Formula & Space group & Theory & Result \\
\hline
ordered Ge$_{0.5}$Si$_{0.5}$ & P6$_{3}$mc, hexagonal & r2SCAN & electronic dielectric permittivity ε$_{el}$ (r2SCAN meta-GGA) 12.91 \\
NbS2Cl2 & C2/m & r²SCAN+rVV10 & theoretical Kane energy E$_{P}$ of the lowest direct interband transition 0.00 eV \\